Q: What does LDA give for Mg on the Al site in NiAs-type aluminum arsenide (space group No. 194) (1 of 18 replaced)?
A: The near-Fermi-level density of states (DOS, window half-width ≈ 0.4 eV) is 0.285 states/eV per atom.

Q: What does r²SCAN+rVV10 give for Ag on the Hf site (14-fold site) in Hf3AlN (space group No. 63) (1 of 18 replaced)?
A: The near-Fermi-level density of states (DOS, window half-width ≈ 0.4 eV) is 0.479 states/eV per atom.

Task: estimate the PBEsol result for YScSe2 (space group R3m).
Answer: near-Fermi-level density of states (DOS, window half-width ≈ 0.4 eV) 0.452 states/eV per atom

Task: estimate the TASK result for Cd on the Ag site (site 3 of 3) in CoAg (space group No. 164) (dopant: Cd, 16.7%).
Answer: near-Fermi-level density of states (DOS, window half-width ≈ 0.4 eV) 0.654 states/eV per atom, near-E_F spin polarization -64.76 %, M_tot per cell 11.51 μB and maximum atom-resolved spin moment 2.063 μB

Q: What does PBEsol give for a neutral Ga monovacancy (site 3 of 4) in Ga2Al2N3As (space group No. 1) (32-atom supercell)?
A: The near-Fermi-level density of states (DOS, window half-width ≈ 0.4 eV) is 0.130 states/eV per atom.

Q: What does HSE06 give for Ge on the In site (11-fold site) in Au7In6Sn2 (space group No. 146) (1 of 12 replaced)?
A: The near-Fermi-level density of states (DOS, window half-width ≈ 0.4 eV) is 0.317 states/eV per atom.

Task: estimate the PBEsol result for neutral Zn on the Mg site (site 1 of 2) in Mg4LaZn8 (space group No. 12) (26-atom supercell).
Answer: near-Fermi-level density of states (DOS, window half-width ≈ 0.4 eV) 0.302 states/eV per atom

Task: estimate the N12 result for Mo substituting for Cr (14-fold site) in Cr (space group Pm-3n) (1 in 32).
Answer: near-Fermi-level density of states (DOS, window half-width ≈ 0.4 eV) 0.928 states/eV per atom

Task: estimate the HSE06 result for Zn on the Co site in Co2In3 (space group No. 164) (1 of 12 replaced) (remark: doubtful: the cells may differ in a second way, such as a distortion that only some of them made, so their differences needn't come from the stated change).
Answer: near-Fermi-level density of states (DOS, window half-width ≈ 0.4 eV) 0.260 states/eV per atom, near-E_F spin polarization -29.70 %, M_tot per cell 13.67 μB and maximum atom-resolved spin moment 1.759 μB

Task: estimate the mBEEF result for neutral Mg on the Al site in Mg6ZnAl (space group No. 12) (32-atom supercell).
Answer: near-Fermi-level density of states (DOS, window half-width ≈ 0.4 eV) 0.382 states/eV per atom

Task: estimate the mBEEF result for Hf on the Nb site in ZrNbV2Ge2 (space group No. 99) (1 of 4 replaced).
Answer: near-Fermi-level density of states (DOS, window half-width ≈ 0.4 eV) 0.471 states/eV per atom

Q: What does LDA give for a neutral Ni monovacancy (13-fold site) in Ni6Zn2Ge (space group No. 189) (27-atom supercell)?
A: The near-Fermi-level density of states (DOS, window half-width ≈ 0.4 eV) is 0.892 states/eV per atom.

Task: estimate the LDA result for W substituting for Sn in L12 Pt3Sn (space group Pm-3m) (1 in 8).
Answer: near-Fermi-level density of states (DOS, window half-width ≈ 0.4 eV) 0.486 states/eV per atom

Task: estimate the r²SCAN result for Bi on the Mg site in AlB2-type magnesium diboride (dopant: Bi, 12.5%).
Answer: near-Fermi-level density of states (DOS, window half-width ≈ 0.4 eV) 0.201 states/eV per atom

Task: estimate the HSE06 result for a neutral Ga-on-V antisite (site 2 of 2) in V3GaN (space group Cmcm) (30-atom cell).
Answer: near-Fermi-level density of states (DOS, window half-width ≈ 0.4 eV) 0.451 states/eV per atom

Q: What does HSE06 give for Hf substituting for Nb in Nb4N5 (space group I4/m) (6.25% Hf)?
A: The near-Fermi-level density of states (DOS, window half-width ≈ 0.4 eV) is 0.154 states/eV per atom.

Q: What does r²SCAN give for a neutral O self-interstitial in LaY2InO (space group No. 123) (30-atom supercell)?
A: The near-Fermi-level density of states (DOS, window half-width ≈ 0.4 eV) is 0.586 states/eV per atom.

Q: What does r²SCAN give for HfZr6In (space group No. 187)?
A: The near-Fermi-level density of states (DOS, window half-width ≈ 0.4 eV) is 0.896 states/eV per atom.

Task: estimate the optB88-vdW result for pyrochlore iridate Y2Ir2O7.
Answer: near-Fermi-level density of states (DOS, window half-width ≈ 0.4 eV) 0.432 states/eV per atom

Task: estimate the PBEsol result for Nb on the Ti site (site 1 of 2) in Ti3Sn (space group No. 139) (1 of 27 replaced).
Answer: near-Fermi-level density of states (DOS, window half-width ≈ 0.4 eV) 1.278 states/eV per atom

Q: What does PBEsol give for Au substituting for Ag (site 1 of 7) in NiAg11Sn4 (space group Pmm2) (1 in 22)?
A: The near-Fermi-level density of states (DOS, window half-width ≈ 0.4 eV) is 0.323 states/eV per atom.

Q: What does LDA give for Ca2Pt4AgGa3 (space group P-4m2)?
A: The near-Fermi-level density of states (DOS, window half-width ≈ 0.4 eV) is 0.367 states/eV per atom.

Task: estimate the HSE06 result for a neutral Ag monovacancy (next to 6 Ag and 8 Sc) in Sc3CoAg2 (space group No. 65) (36-atom supercell).
Answer: near-Fermi-level density of states (DOS, window half-width ≈ 0.4 eV) 0.565 states/eV per atom

Q: What does LDA give for the neutral C interstitial in ordered Fe3Ge0.5Si0.5 (space group No. 123) (32-atom supercell)?
A: The near-Fermi-level density of states (DOS, window half-width ≈ 0.4 eV) is 1.282 states/eV per atom, the near-E_F spin polarization is -44.03 %, the M_tot per cell is 36.34 μB and the maximum atom-resolved spin moment is 1.942 μB.

Q: What does LDA give for Ti4CdAg (space group Pmmn)?
A: The near-Fermi-level density of states (DOS, window half-width ≈ 0.4 eV) is 0.874 states/eV per atom.

Q: What does r²SCAN give for a neutral Ag vacancy in Hf2ZrAgN (space group P4/mmm) (30-atom cell)?
A: The near-Fermi-level density of states (DOS, window half-width ≈ 0.4 eV) is 0.718 states/eV per atom.

Q: What does BEEF-vdW give for Fe on the Pt site in TaPtCuZn (space group No. 216) (1 of 8 replaced)?
A: The near-Fermi-level density of states (DOS, window half-width ≈ 0.4 eV) is 0.505 states/eV per atom.

Q: What does MVS give for Ba6Os2N6O (space group R-3)?
A: The near-Fermi-level density of states (DOS, window half-width ≈ 0.4 eV) is 0.287 states/eV per atom, the near-E_F spin polarization is 97.49 % and the maximum atom-resolved spin moment is 0.824 μB.

Task: estimate the r²SCAN+SOC result for Ba2IrO4 (space group No. 139).
Answer: near-Fermi-level density of states (DOS, window half-width ≈ 0.4 eV) 0.382 states/eV per atom

Q: What does r²SCAN+rVV10 give for a neutral O self-interstitial in RbCoO6I (space group No. 149) (27-atom supercell)?
A: The near-Fermi-level density of states (DOS, window half-width ≈ 0.4 eV) is 0.096 states/eV per atom, the near-E_F spin polarization is -75.29 %, the M_tot per cell is 3 μB and the maximum atom-resolved spin moment is 0.761 μB.

Task: estimate the LDA result for Ti3V2C5 (space group No. 12).
Answer: near-Fermi-level density of states (DOS, window half-width ≈ 0.4 eV) 0.355 states/eV per atom

Task: estimate the HISS result for neutral Ag on the Al site (site 2 of 2) in Ag2Al (space group No. 189) (27-atom supercell) (remark: doubtful).
Answer: near-Fermi-level density of states (DOS, window half-width ≈ 0.4 eV) 0.159 states/eV per atom